{"compound": "Ag₂CdZn₃Ga₂S₈", "space_group": "P1", "system": "tellurium substitutional on sulfur (TeS) (site 2 of 8), 1 out of 16", "method": "DFT (r2SCAN)", "substitution energy [eV]": 1.05}
{"compound": "La₂Co₄Ge₃As", "space_group": "P4mm", "system": "neutral germanium on the cobalt site (GeCo) (next to 2 As and 2 Ge), simulation box of 30 atoms", "method": "DFT-PBEsol", "density of states within about 0.4 eV of the Fermi level [states/eV per atom]": 0.755, "spin polarisation near the Fermi level [%]": 7.80, "net spin moment of the cell [μB]": 5.055, "largest spin moment on one atom [μB]": 0.577}
{"compound": "PbSnSSe", "space_group": "Pm", "system": "nanosheet, 1L", "method": "rVV10", "remark": "doubtful", "electron affinity [eV]": 4.16}
{"compound": "MnPt3Cu", "space_group": "Cmcm", "system": "(010) surface, 9.2 Å film", "method": "hybrid DFT (HSE06)", "remark": "not the ground state", "net moment [μB per atom]": 0.98}
{"compound": "La4Sb3Bi", "space_group": "I4/mmm", "system": "Si substituting for Sb (site 2 of 2), 1 in 12", "method": "r2SCAN+SOC", "substitution energy [eV]": 2.27}
{"compound": "γ-Li₃PS₄", "system": "nitrogen substitutional on sulfur (NS) (site 2 of 3), 1 out of 16", "method": "hybrid DFT (HSE06)", "substitution energy [eV]": 2.49}
{"compound": "In2Al4AsPSb4", "space_group": "Cm", "method": "SevenNet-0 (machine-learned potential)", "bulk modulus [GPa]": 48}
{"compound": "In₃S₄", "space_group": "I4₁/amd", "system": "magnesium substitutional on indium (MgIn) (6-fold site), 1 out of 12", "method": "hybrid DFT (HSE06)", "remark": "doubtful: it includes the strain energy of another functional's geometry", "substitution energy [eV]": -2.74}
{"compound": "Ba₂SnBi₂", "space_group": "Cc", "system": "lanthanum substitutional on barium (LaBa) (7-fold site), 1 out of 12", "method": "hybrid DFT (HSE06)", "substitution energy [eV]": 0.43}
{"compound": "Mg2Pt6B", "space_group": "Fm-3m", "method": "DFT (r2SCAN)", "density of states within about 0.4 eV of the Fermi level [states/eV per atom]": 0.484}
{"compound": "(110) MgRhCuSn surface", "space_group": "F4̄3m", "system": "8.9 Å slab", "method": "DFT (r2SCAN)", "density of states within about 0.2 eV of the Fermi level [states/eV per atom]": 0.406}
{"compound": "TiVGe", "space_group": "I4/mmm", "method": "DFT (r2SCAN)", "density of states within about 0.2 eV of the Fermi level [states/eV per atom]": 0.522}